crystal	case	theory	avg. Si bond length, mid-domain [Å]	mean Si bond length at the domain wall [Å]	average Si bond length in the activated state for wall propagation [Å]
(31-40)-plane 180° domain wall of wz-SiC	at -2% biaxial strain transverse to the polar axis, IDB* domain wall, kink-to-kink distance 3½ cells, step carried by the kinks already present	r2SCAN+rVV10	1.862	1.851	1.848